crystal & symmetry & functional & remark & formation energy [eV atom⁻¹] \\
\hline
trigonal Mo2 S2 Se1 Te1 & P3m1, No. 156 & SevenNet-l3i5 (machine-learned potential) & doubtful: it includes the strain energy of another functional's geometry & -0.61 \\